Calculated properties

We ran r2SCAN ΔSCF on r2SCAN+rVV10 geometries on an F atom (bonded to Si; accepting an H bond from N) of intact adsorbed SiF4 on aminated m-HfO₂(001) surface with bridging NH₂ and bridging OH coverages of 3.8 and 3.8 nm⁻², respectively (coverage 0.95 per nm²) (remark: not checked against measurements; the surface is metastable, as it has a lower form) and found that its F 1s binding energy shift relative to F bonded to Si in gas-phase SiF₄ is -3.74 eV, its initial-state term of ΔEB(F 1s) relative to F attached to Si in SiF₄ gas is -2.21 eV and its screening contribution to the F 1s binding energy shift with respect to F bound to Si in gaseous SiF₄ is -1.53 eV.